bare Cu(111), surface Cu atom (bonded to H and 9 Cu; level with the adsorbate-free surface's top heavy atom; one of 4 alike) beside the adsorbed product of the step H2 → H* + H* (H2 dissociates at a bond to H), coverage 1.14 per nm² by RPBE ΔSCF on r²SCAN+rVV10 geometries (remark: the product may have lower forms) => Cu 2p3/2 XPS peak position on a Fermi-referenced binding-energy scale calibrated with one measured line 932.72 eV, copper 2p3/2 core-electron binding energy shift (ΔCEBE) from the same level in the substrate -0.09 eV